Crystal; Symmetry; Case; Method; Remark; Result
GaZr3N2; P6_3/mmc, no. 194; As(N), substitution level 1/12; r²SCAN; -; electronic density of states near the Fermi level (within about 0.4 eV) 0.389 states/eV per atom
Sn5Pd; Fmmm, no. 69; -; r2SCAN+rVV10; -; electronic density of states near the Fermi level (within about 0.4 eV) 0.423 states/eV per atom
ordered HfS0.2Se1.8; P3m1, no. 156; neutral Cu(i), 60 atoms/cell; r2SCAN+D3(BJ); doubtful; "cell spin magnetic moment 0.328 μB; largest single-site spin moment (m_max) 0.041 μB"
Ti5Pt3; Cmmm; -; DFT-LDA; -; electronic density of states near the Fermi level (within about 0.4 eV) 1.327 states/eV per atom